First-principles data

crystal	space group	theory	remark	total magnetic moment per atom [μB/atom]
Cs12 O3 Te2	Pm	r²SCAN	-	0.00
ScSbO4	I41md	r²SCAN	-	0.00
TaW4Sb	I4/mmm	r²SCAN	-	0.00
N3 Te3 Y5	Cmcm	r²SCAN	-	0.00
Be1 Co2 Cu1 Si4	R3̄m	r²SCAN	-	0.00
Ni6BP2	P-6	r²SCAN	-	0.00
B16 W1 Zr7	R3̄m	r²SCAN	-	0.00
Cr1 F1 O1	Pmmn	r²SCAN+U+rVV10	-	0.00
Ca3GaAs3	Pnma	r²SCAN	-	0.00
Hf6 Rb1 S32 Sc13	P2/m	r²SCAN+rVV10	-	0.00
Sc6VTe7I7	R32	r²SCAN+D4	-	0.00
NiInSn2	Cmce	r²SCAN	-	0.00
As6 In2 Sr9 Te3	C2/m	r²SCAN+rVV10	-	0.00
B2 F6 Te1	P3₁21	r²SCAN+rVV10	-	0.00
Ge3 K1 Ni4	P4/mmm	r²SCAN	-	0.00
As1 Nb1	P6̄m2	r²SCAN	-	0.00
Ga1 Mg2 N4 P1	Pmn2₁	r²SCAN+rVV10	-	0.00
La2 O5 Zr1	Pnma	HSE06	-	0.00
Ir2 P3 Pt4 Rh2	I4₁md	r²SCAN	-	0.00
Ni1 O8 Rh3	P2	r²SCAN	-	0.25
NdTaO4	P21/c	HSE06	4f moments left out	0.00
Ba3 S8 V2	C2/c	r²SCAN	-	0.00
F1 Sb1 Th1	P6̄m2	r²SCAN+rVV10	-	0.00
Cu1 In3 Ni1	P3m1	r²SCAN+rVV10	-	0.00
Cd6 Ti2 V5 W5	Amm2	r²SCAN	-	0.00
La1 Nb1 O4	P2₁/c	HSE06	-	0.00
Hf2 N2 Th1	R3̄m	r²SCAN	-	0.00
Al1 N4 P1 Zn2	I4̄	r²SCAN	-	0.00
Li7Ti16N24	Cmmm	r²SCAN	-	0.00
Ti4Mo5Al23	P4/mmm	r²SCAN	the magnetic order is undecided	0.00
Ca1 Mg1 Se1 Te1	P2₁/m	r²SCAN+rVV10	-	0.00
La1 Ni2 Pa1 Si2	P3̄m1	r²SCAN	-	0.00